Simulation summary

Formula, Case, Functional, Remark, Segregation energy from the same sort of site in bulk NiAl (negative if bound) (most stable site) [eV]
CsCl-type NiAl bicrystal with Ni-for-Al substitution at its Σ5 (310)[001] symmetric tilt boundary, 1.29 solutes per nm² of boundary, RPBE, not checked against measurements, -0.56